DFT results

crystal & functional & smallest cross-interface atomic separation [angstrom] & potential step due to the interface dipole [eV] \\
\hline
Pd (111)/WSe$_{2}$ (0001) interface & r2SCAN+rVV10 & 2.52 & 0.66 \\
I4/mcm Zr2Ni(110) on I41/amd NbBO4(110) & r2SCAN+rVV10 & 2.10 & -2.96 \\